DFT results

Compound  Space group  Case  Method  Remark  Result
rutile SnO2  P42/mnm  As on Sn's site, charge +1  r2SCAN + T-matrix  not checked against measurements; the defect's scattering is probably a little low; a charged defect's resonance can depend on the cell's size  minimum resonant phonon-scattering frequency, sharp or broad, from the phase shifts δ(ω) 4.8 THz
c-boron nitride  -  Li at the B position  r2SCAN with HSE06 band edges + a polaron self-interaction correction  may be too deep; the host's gap may be too narrow  (2−/−) thermodynamic transition level above the valence band edge 2.22 eV; (2−/−) thermodynamic transition level below the conduction band edge 3.57 eV
amorphous In-Zn-O with In:Zn = 2:1  -  O atom (neighbours Zn at 2.04 Å (which has 5 O), In at 2.08 Å (5 O), In at 2.14 Å (6 O), Zn at 2.22 Å (5 O)), defect-free, quenched sample 1, 1 eV broadening, energy scale calibrated to ZnO's measured peak  r2SCAN with half a core hole  such values missed their lab check; a learned potential made the glass  O K-edge absorption threshold (taken at a cross-section of 0.25 Mb) 531.07 eV; E_centroid (O K-edge XAS, 528–548 eV) 538.57 eV; photon energy of the 1st of 5 absorption maxima at the oxygen K edge 532.7 eV; O K-edge NEXAFS peak energy (2nd peak out of 5) 534.5 eV; energy of the 3rd of 5 absorption maxima at the oxygen K edge 539.6 eV; oxygen K-edge absorption peak energy (4th of 5 peaks) 541.4 eV
amorphous phase of In-Ga-Zn-O with 5:1:6 cation stoichiometry  -  In atom (bonded to 5 O; 3.51 Å from the defect) at an O vacancy holding one H (charge +1; as H on metal; the missing O was bonded to 3 In; nearest metals In at 2.1 Å, In at 2.3 Å, In at 2.5 Å, Zn at 3.4 Å and In at 3.5 Å)  r2SCAN  not checked against measurements; a learned potential made the glass; without the cell's charged background, about 0.2 eV higher per unit of positive charge; with the core hole its sign may differ  initial-state indium 1s core-electron binding energy minus its mean value in the film without defects 0.21 eV; initial-state In 1s core-level binding energy shift relative to the same atom in the defect-free structure 0.10 eV